Computed values

Formula	Theory	Formation energy [eV per atom]	lab value
1T-platinum disulfide	r2SCAN+rVV10	-0.45	formation enthalpy -108.8 kJ/mol